Formula & Functional & Remark & Thermochemical threshold at 0 K [eV] \\
\hline
process e⁻ + Zn(SH)$_{2}$ → Zn(SH) + SH⁻ (dissociative attachment, gas phase) & ωB97M-V//ωB97X-D3(BJ) & not checked against measurements & 1.33 \\